r²SCAN predicts that an O atom (neighbours Ga at 1.83 Å (which has 4 O), Ga at 1.93 Å (5 O), Zn at 2.04 Å (4 O)) in amorphous InGaZnO4 (cooled at 3 K/ps) (defect-free, quenched sample 4) (remark: not checked against measurements; a learned potential made the glass) has an initial-state O 1s binding-energy shift (relative to its element's mean in the defect-free film) of -0.32 eV.
r²SCAN+rVV10 predicts that a loss peak (mostly the O-H stretch of weakly hydrogen-bonded OH bonded to Si; the lower in wavenumber of 2 such) in the infrared difference spectrum (after less before, reacting groups only, field normal to the surface, 20 cm-1 line width) of the step O-MoCl4* + H2O → O-MoCl3(OH)* + HCl (earlier: MoCl5 binds at O-H and loses Cl as HCl) on OH-terminated α-cristobalite SiO₂(101) with 4.9 single Si-OH groups per nm² (1.6 nm² cell) (remark: not checked against measurements; the product may have lower forms) has an infrared intensity lost (per cell, as that of one line of the same height) of 100 km/mol.